Calculated properties

Task: estimate the PBEsol result for tetragonal KAuTe2 (P4/mbm, tetragonal).
Answer: electron effective mass 0.58 m_e

Q: What does TM give for KTaF6 (Fm-3m) (remark: doubtful)?
A: The electron effective mass is 7.22 m_e.

Task: estimate the r2SCAN result for tetragonal Cs2NaAlBrF5 (I4mm, tetragonal).
Answer: electron effective mass 0.50 m_e

Q: What does LDA give for rhombohedral ScIn2AlN4 (R-3m, rhombohedral)?
A: The electron effective mass is 0.50 m_e.